Computed values

We ran HSE06 hybrid DFT on migration of the Ru interstitial in rutile SnO2 in P4_2/mnm (path: the lowest for long-range travel, charge +2) (remark: a change of spin could lower the barrier; a rival form or path lies close; the supercell may bias an open shell's anisotropy; not checked against measurements) and found that its lowest principal component of the activation elastic dipole tensor, transition state minus the orientation average of the ground state (positive if the crystal expands) is -18.1 eV, its ΔP2 (ΔP1 ≤ ΔP2 ≤ ΔP3), principal values of the saddle-point elastic dipole minus the orientation-averaged ground-state dipole, positive = expansive is 18.2 eV and its maximum eigenvalue of the elastic dipole difference P_saddle − ⟨Pgs⟩, with ⟨ ⟩ the average over orientations (positive = expansive) is 24.8 eV.